Computed values

At the r2SCAN level, NdZr3Ta2 (P21/c) shows an energy of formation of 0.07 eV/atom.